First-principles data

Q: What does HISS give for a single Cl-for-O substitution in amorphous-phase InGaZnO4 (O site originally coordinated by Ga (1.83 Å) and three In (2.11, 2.18 and 2.27 Å)) (remark: a learned potential made the glass; not checked against measurements; one site in one model; the ion has left its site, so it's more like an interstitial near a neutral vacancy; includes a lasting rearrangement of the glass; a lower form of another sort isn't counted)?
A: The transition level below conduction band (+1/-1) is 0.59 eV.

Task: estimate the r²SCAN result for H_i defect in amorphous In-Ga-Zn oxide, cation ratio In:Ga:Zn = 4:1:1 (S3 (174-atom structural model)) (remark: a learned potential made the glass; not checked against measurements; the RPA puts such levels lower in energy).
Answer: transition level below conduction band (+1/-1, between each charge's most stable site, counting only the hydride at -1) -1.08 eV and transition level below conduction band (+1/-1, between each charge's most stable site) -1.08 eV

Q: What does HSE give for fluorine substituting for oxygen in amorphous gallium zinc oxide with Ga:Zn = 2:1 (3-fold O site, pre-defect distances 1.80/1.84 Å to Ga and 2.13 Å to Zn) (remark: a learned potential made the glass; not checked against measurements; one site in one model; the ion has left its site, so it's more like an interstitial near a neutral vacancy)?
A: The transition level below conduction band (+1/-1) is -0.14 eV.

Q: What does HISS give for a peroxide O-O bond arising from self-trapping of holes (net charge +2) in amorphous In-Ga-Zn-O with [In]:[Ga]:[Zn] = 1:2:1 (on atoms within a few Å of an O site at the VBM, initially bonded to Ga (1.78 Å), Zn (1.96 Å) and In (2.02 Å)) (remark: a learned potential made the glass; not checked against measurements, and a related check on crystals missed; a single hole may be bound too weakly; one site in one model; includes a lasting rearrangement of the glass)?
A: The transition level below conduction band (+2/+1) is 2.03 eV and the transition level above valence band (+2/+1) is 1.68 eV.